First-principles data

wurtzite indium monoantimonide, point defect Cd_In | the study of a defect (r2SCAN+rVV10, against HSE06's band edges) | defect formation energy for a midgap Fermi level, minimized over the allowed atomic chemical potentials: 0.26 eV
β-gallium sesquiselenide, point defect H_i | rev-vdW-DF2 (remark: in a cell of 10 atoms) | change in cell volume induced by one extra hydrogen atom: 15.7 Å^3
trigonal Bi4SiSe7(10-12) surface (#164) | r2SCAN+D4 | surface formation energy: 0.41 J m-2
Cu9Al27As17NSe18 (Pmm2), (001) surface | r²SCAN (remark: may be polar) | surface formation energy: 0.78 J m-2
trigonal In2Ti3ZrN2(01-11) surface (#156) | r²SCAN | surface formation energy: 1.66 J m-2
hexagonal In4Ru2Gd3 (#174) | r²SCAN | theoretical band gap E_g: 0.00 eV
B20 cobalt monosilicide (#198), temperature: 300, doping: 20 | scattering in proportion to the density of states in r2SCAN | S (n-type, 10²⁰ cm⁻³, 300 K, τ ∝ 1/DOS): -76 μV/K | S (p = 10²⁰ cm⁻³, T = 300 K, τ⁻¹ ∝ DOS): -89 μV/K
hexagonal ordered Mg0.625Hg0.375 (#193) | r²SCAN | E_form: -0.23 eV per atom; vs measured: formation enthalpy -217 kJ/mol for Mg5Hg3 (298 K, Knudsen effusion mass spectrometry)
rhombohedral barium carbodiimide (BaCN2) (#166) | HSE06 | magnetic moment per atom: 0.00 μ_B/atom
tetragonal Ni4ScGe2 (#136), point defect H_i | r²SCAN | binding energy for single-H insertion: 0.00 eV | change in cell volume induced by one extra hydrogen atom: 3.9 Å^3 | change in total magnetization of the cell upon insertion of one H atom: 0.00 μB
orthorhombic AlHg2AgS4 (#31) | HSE06 | E_form: -0.57 eV per atom
γ-brass Cd8Au5(110) surface | r²SCAN | work function Φ: 4.24 eV
hexagonal In3Au2Tb3(11-21) surface (#189) | RPBE | E_ad of C using RPBE: 2.55 eV
cubic SnAuCu (#216) | r²SCAN | B_0: 102 GPa
triclinic Cu3Ag3P2S8 (#1) | r²SCAN | electronic dielectric permittivity ε_el (r2SCAN meta-GGA): 7.51
rhombohedral ScMg2SbO6(0001) surface (#146) | r²SCAN (remark: may be polar) | surface formation energy: 1.64 J m-2
triclinic Ag16Cu8RhO32P7 (#1) | r²SCAN | magnetic moment per atom: 0.00 μ_B/atom
orthorhombic AgLa2N (#63) | r²SCAN | shear elastic modulus: 31 GPa | tensile modulus: 81 GPa
tetragonal SnPbCa2Te4 (#123) | r2SCAN+rVV10 | shear elastic modulus: 26 GPa | tensile modulus: 65 GPa
Ca2Ga2O5 (Ima2) | r2SCAN+rVV10, averaged at 300 K | direction-averaged hole mass: 1.04 mₑ
trigonal Bi2AuNi(10-11) surface (#164), ISPIN = 1 | r2SCAN+rVV10 | work function Φ: 4.42 eV
rhombohedral Al3Ni4Mn(01-18) surface (#166) | r²SCAN | surface formation energy: 1.81 J m-2
orthorhombic Ru4Si3 (#62) | r²SCAN | density: 9.13 g cm⁻³ | energy relative to competing phases: 12 meV atom⁻¹ | cohesive energy per atom: 6.14 eV per atom | DOS at the Fermi level: 0.39 per eV per atom
rhombohedral Hf7Ba2O16 (#148) | r2SCAN+rVV10 | cell volume per atom: 12.8 Å³ per atom
tetragonal Al3Mn(112) surface (#139) | PET-MAD | MLIP molecular adsorption energy of CH4 (MLIP-relaxed structures): -0.10 eV
tetragonal NiLaSi (#109), ISPIN = 1 | r²SCAN | cell volume per atom: 20.4 Å³ per atom
tetragonal CoFe4(100) surface (#87) | r²SCAN | surface formation energy: 2.67 J m-2
triclinic Sn8RhGe15O48(111) surface (#1) | r²SCAN | surface formation energy: 0.99 J m-2
tetragonal ordered Mg0.5Hg0.5Te (#122) | G0W0@r2SCAN (with r2SCAN's spin-orbit coupling added) | theoretical direct QP gap (G₀W₀+SOC): 1.68 eV | theoretical G0W0+SOC direct–fundamental gap difference: 0.00 eV
cubic Al12Mg16Th(100) surface (#217) | r²SCAN | surface formation energy: 0.79 J m-2
NbN (Fm-3m), (110) surface | r²SCAN (remark: perhaps lowered by a distortion) | surface formation energy: 1.83 J m-2
monoclinic Al2GaInO6 (#8) | r²SCAN | electronic dielectric permittivity ε_el (r2SCAN meta-GGA): 3.43